First-principles data

Crystal  Space group  Method  Result
LiYZn17 intermetallic  R3m, No. 160  r²SCAN  magnetization M 0.00 μB per atom
weberite-type Ag2NiCrF7  Imma  r2SCAN+U  shear modulus 30 GPa; elastic modulus 81 GPa